According to one-shot HSE06 on r2SCAN+rVV10 orbitals and geometries, a Pbcn Hf0.5Zr0.5O2 (111) slab in vacuum (5 cation layers) (Miller indices referred to a 4.9 × 5.7 × 5.2 Å cell, alternating Hf and Zr planes, under -1.5% biaxial strain, clean surfaces) (remark: not checked against measurements) has a relative energy of the identically strained bulk counterpart (unstrained monoclinic P21/c bulk taken as zero) of 102.3 meV per cation.